{"formula": "CaY2InS", "sg": "P4/mmm, No. 123", "xc": "SevenNet-0 (machine-learned potential)", "Voigt–Reuss–Hill shear modulus [GPa]": 21.99, "E_Hill [GPa]": 59.67, "elastic constant C11 [GPa]": 148.9, "elastic constant C12 [GPa]": 45.03, "elastic constant C13 [GPa]": 31.84, "elastic constant C33 [GPa]": 116.2}